formula; symmetry; case; functional; result
2H-Te2W; -; sheet, 2-layer-thick film; r2SCAN+rVV10; cleaving energy 0.38 J m⁻²
Mg2Se3TeZn2; Cm; (010) facet, 4.2-Å-thick slab; MACE-MPA-0 (machine-learned potential); γ_surf 0.27 J m⁻²